Calculated properties

| Formula | Case | Method | Remark | Result |
|---|---|---|---|---|
| gaseous Rh(C4H6) | name: (butadiene)rhodium | B2GP-PLYP-D3(BJ)//ωB97X-D3(BJ) | not checked against measurements | vertical ionization energy 6.36 eV; adiabatic ionization energy 6.02 eV |
| gaseous SnF4(AsH3) | name: (arsine)tetrafluorotin | ωB97M-V//ωB97X-D3(BJ) | not checked against measurements | vertical ionization energy 11.72 eV; adiabatic ionization energy (the cation is in loosely held pieces) 9.74 eV; vertical electron affinity 0.78 eV; adiabatic electron affinity (the anion is in loosely held pieces) 2.24 eV; anion vertical detachment energy (the anion is in loosely held pieces) 4.15 eV |